Simulation summary

Compound & Space group & Theory & Result & experiment \\
\hline
SrO2 & I4/mmm & r²SCAN+U+rVV10 & energy of formation -2.20 eV per atom & formation enthalpy = -153.6 kcal/mol, or -2.22 eV/atom (298 K) \\
PtTa$_{2}$C(0001) & #194 & DFT (r2SCAN) & surface energy 2.33 J/m² & - \\
Hf$_{2}$MgLiB$_{5}$ & #166 & DFT (r2SCAN) & elongation of the equilibrium shape 1; flatness of the equilibrium shape 7.1; share of the equilibrium shape on its main form of face 78 %; mean surface energy of the equilibrium shape 0.83 J/m²; formation energy of a 5 nm particle -0.620 eV per atom; sphericity of the equilibrium shape 0.53 & - \\
Al$_{2}$Fe$_{3}$Mo & #164 & DFT (r2SCAN) & volume 11.9 Å³ per atom & - \\
MnCoNiGa & P4/nmm & DFT (r2SCAN) & density 8.53 g/cm³; energy above competing phases 15 meV/atom; cohesive energy 4.22 eV/atom; states at Fermi level 0.27 per eV per atom & - \\
CuGe$_{2}$BP$_{4}$ & #82 & r²SCAN+rVV10 & density 4.24 g/cm³; energy above competing phases 76 meV/atom; cohesive energy 4.24 eV/atom & - \\
Ta$_{2}$CaO$_{4}$ & #57 & DFT (r2SCAN) & energy of formation -2.89 eV per atom & - \\
GaFe$_{7}$ & #139 & DFT (r2SCAN) & largest atomic moment 2.71 μB; magnetisation 2.19 T; size of the spin polarisation at Fermi level 35 %; lead of parallel spins over the best other order 81 meV per magnetic atom & - \\